With ωB97M-V//r2SCAN+rVV10, we obtain for the reaction Ru(acac)2(CO)2 → Ru(acac)2(CO)* + CO (Ru(acac)2(CO)2 = bis(acetylacetonato)dicarbonylruthenium) at a full inhibitor layer of acetic acid (bound by AcOH + OH* → C2H3O2* + H2O; 0.7 per nm²) on methylated amorphous SiO2 (a model of SiOCH), with 2.8 Si-CH3 and 1.4 OH per nm² (1.45 nm² cell) (remark: not checked against measurements; crowded by its periodic images; one patch of a glass that a learned potential made; the slab may have a lower form) a surface reaction barrier starting from the adsorbed state of 1.74 eV.